Simulation summary

Calculations on BiSbSeTe$_2$ (R3m) with PBE+D3(BJ) yield a formation energy of -0.25 eV per atom.
Measurements on MoAl2 (phase not stated) find a band gap of 0 eV (metallic, no gap). With DFT (LDA), we obtain for MoAl$_2$ (Cmmm) a calculated band gap of 0.00 eV.
Calculations on Sn substituting for Si in SiAl7 (P4/mmm) (1 in 8) with DFT (r2SCAN) yield a substitution energy of 0.60 eV.
Calculations on ordered SnTe$_{0.5}$SSe$_{0.5}$ (Cm) with RPBE+D3+SOC (remark: doubtful: it includes the strain energy of another functional's geometry) yield a formation energy of -0.32 eV per atom.
Calculations on a 2D slab of Hf$_2$TaS$_2$Se$_4$ (Cm) (1 layer) with PBE+D3(BJ) yield a mean distance to the nearest neighbour of 2.572 Å, a height between the outermost atoms of 3.287 Å, a lattice constant a of 3.584 Å and a lattice constant b of 18.64 Å.
With DFT (PBE), we obtain for ordered CdS$_{0.5}$Te$_{0.375}$Se$_{0.125}$ (P3m1) a density of 5.123 g/cm³, a mean distance to the nearest neighbour of 2.632 Å, a lattice constant a of 8.796 Å, a lattice constant c of 7.204 Å, a mean distance from Se to its 4 nearest neighbours of 2.677 Å and a mean distance from Te to its 4 nearest neighbours of 2.814 Å.
With hybrid DFT (HSE06), we obtain for MoW$_2$Se$_3$Te$_3$ (Cm) (remark: doubtful: it includes the strain energy of another functional's geometry) an energy of mixing from MoSeTe and WSeTe in the R3m structure of -2.136 meV/atom.
With DFT (LDA), we obtain for the (11-20) surface of NaCrSe2 (R-3m) (7.3 Å film) a surface energy of 0.83 J/m².
Calculations on ordered Mg$_{0.5}$Zn$_{0.5}$Ga$_2$O$_4$ (F$\bar{4}$3m) with SevenNet-0 (machine-learned potential) yield a bulk modulus of 161 GPa.
In experiments on ZrO2 (P42/nmc), the band gap is 5.8 eV (tetragonal). Calculations on ZrO2 (P42/nmc) with TPSS yield a calculated widest gap near the Fermi level of 4.177 eV and a calculated gap between filled and empty levels of 4.177 eV.
With hybrid DFT (HSE06), we obtain for ScIn$_2$GaO$_6$ (R3) a calculated widest gap near the Fermi level of 3.742 eV and a calculated gap between filled and empty levels of 3.742 eV.
With DFT (PBE), we obtain for ordered NiSi$_{0.25}$Ge$_{0.75}$ (Pm) a density of states within about 0.4 eV of the Fermi level of 0.329 states/eV per atom.
With PET-OMat-S (machine-learned potential), we obtain for In replacing Cd (InCd) (site 2 of 2) in ordered Cd$_{0.5}$Zn$_{0.5}$O (P3m1) (1 in 8) a substitution energy of -0.99 eV.
With DFT (PBEsol), we obtain for a neutral vacant Al site (VAl) (next to 1 As, 1 P and 2 Sb) in ordered AlP$_{0.2}$As$_{0.4}$Sb$_{0.4}$ (Cm) (30-atom cell, from the pure elements) (remark: doubtful: it includes the strain energy of another functional's geometry) a formation energy of 3.01 eV.
With MACE-MPA-0 (machine-learned potential), we obtain for a neutral Rh-on-Sc antisite in B2 ScRh (Pm-3m) (32-atom cell, Rh-rich) a formation energy of 0.04 eV.
Calculations on a neutral Al interstitial in InAl3C3 (P-6m2) (28-atom cell, from the pure elements) with LAK (remark: doubtful: it includes the strain energy of another functional's geometry) yield a formation energy of -0.73 eV.